First-principles data

[revTPSS] beta-cobalt aluminide (remark: doubtful): mean Fermi speed = 3.180 10⁵ m/s
[DFT-LDA] GaInNSb (P3m1), under biaxial strain of -3% in the (0001) plane, other dimensions fixed (remark: doubtful): mean Fermi speed = 4.493 10⁵ m/s, energy relative to the unstrained structure = 22.72 meV atom⁻¹
[LDA (VWN)] rock-salt ZrN (Fm-3m) (remark: doubtful): mean Fermi speed = 10.35 10⁵ m/s
[DFT-LDA] SnZnTa2 (Pmmm) (remark: doubtful): mean Fermi speed = 4.333 10⁵ m/s